Crystal; Symmetry; lab value; Theory; Remark; Calculated band gap [eV]
Al2Ag; #63; -; DFT (r2SCAN); -; 0.00
ThNa2P2; #164; -; hybrid DFT (HSE06); -; 1.97
R-Nb2O5; C2/m; Nb2O5 (phase not stated): band gap = 3.4 eV (n-type); hybrid DFT (HSE06); -; 3.72
In2SeS; #160; -; hybrid DFT (HSE06); -; 1.41
ZrCa3N4; #139; -; r²SCAN+rVV10; -; 0.00
ZnLa2O4; #139; -; GW (G₀W₀@r²SCAN); -; 2.42
Al2K2Sb2O7; #166; -; DFT (PBEsol); -; 3.71
BaTe3 (barium tritelluride); #113; -; r²SCAN+rVV10; -; 1.10
LiScS2O8; #81; -; r²SCAN+rVV10; -; 5.05
Sn4Ti3Ge2F24; #5; -; hybrid DFT (HSE06); -; 4.17
CuNb2N; #194; -; DFT (PBE); -; 0.00
InNbF6; R-3; -; r²SCAN+rVV10; -; 2.85
HgC4F6; #2; -; hybrid DFT (HSE06); -; 5.02
LiSr4N2F3; C2/m; -; hybrid DFT (HSE06); -; 2.55
LiTi3N4; R-3m; -; DFT (r2SCAN); -; 0.00
InCuCl4; #82; -; hybrid DFT (HSE06); -; 2.78
Th2ZnBaN4; #164; -; r²SCAN+rVV10; -; 1.05
AlPmSr2O5; #99; -; hybrid DFT (HSE06); 4f levels left out; 4.66
SiBrCl; #11; -; hybrid DFT (HSE06); -; 2.73
BiAsO4; P21/m; -; r²SCAN+D4; -; 4.10
PaO5I; #33; -; DFT (r2SCAN); -; 3.59
Al2AcLaO6; #123; -; DFT (r2SCAN); -; 4.35
PdMg2Li; #225; -; DFT (r2SCAN); -; 0.00
double perovskite NbScSr2O6; #14; -; hybrid DFT (HSE06); -; 4.58